Computed values

| compound | system | theory | remark | adsorbate binding energy E_b (more negative = stronger binding) [eV] |
|---|---|---|---|---|
| acetylacetone (enol) adsorbed on amorphous SiO2 with 4.1 OH per nm² | coverage 0.69 per nm², intact | RPA@PBEsol//r²SCAN+rVV10 | the same calculation in CCSD(T)-corrected RPA+rSE missed its lab check; one small patch, and a learned potential made the glass; the surface is metastable, as it has a lower form | -0.91 |